Calculated properties

Task: estimate the VASP (PBE-D3) result for ATO-framework SiO<sub>2</sub> at T = 340 K and P = 8 bar (Xe alone).
Answer: intracrystalline diffusion barrier 0.650 RT and log₁₀ of Henry's constant K<sub>H</sub> in mmol/(g·bar) 1.43

Task: estimate the VASP (PBE-D3) result for AlPO<sub>4</sub>-LAU at T = 270 K and p = 1 bar (Kr alone).
Answer: intracrystalline diffusion barrier 5.78 RT and log₁₀ of Henry's constant K<sub>H</sub> in mmol/(g·bar) 1.36